ωB97X-D3(BJ) predicts that gaseous TiH(iPr)3⁻ (doublet, anion of: hydridotriisopropyltitanium) has a lowest Hirshfeld spin population on one isopropyl ligand of 0.02 and a highest Hirshfeld spin population on one isopropyl ligand of 0.03.